Calculated properties

formula	space group	case	method	remark	ΔEB(Ga 2p) relative to the perfect crystal [eV]	initial-state component of the gallium 2p XPS chemical shift, referenced to the defect-free host [eV]	core-hole screening component of the gallium 2p XPS chemical shift vs. the defect-free crystal [eV]
InGaZnO4	P2/m	Rh substituting for Ga (Rh_Ga), Ga and Zn ordered in rows, charge +2, atom: Ga with 5 O at 1.86 to 2.42 Å, 3.2 Å from the defect	r2SCAN ΔSCF	such values missed their lab check, which had only other elements	0.87	0.95	-0.08